Calculated properties

We ran RPBE on rescaled rev-vdW-DF2 geometries on Al in place of one Ni atom 2.1 Å below the Al/Ni-terminated NiAl(110) surface (remark: the same calculation in rev-vdW-DF2 missed its lab check on pure metals) and found that its substitution energy (Al taken from solid Al, Ni returned to ferromagnetic solid Ni) is 1.24 eV and its segregation energy (from the like site 4.2 Å deep, negative if this site is favored) is -0.38 eV.